Calculated properties

As2S3 [P63], temperature: 600, bands: hse06, carriers: electrons, doping: 21 by r2SCAN's bands fitted to HSE06's (with spin-orbit coupling) → band gap of the bands used, in HSE06 with spin-orbit coupling 2.16 eV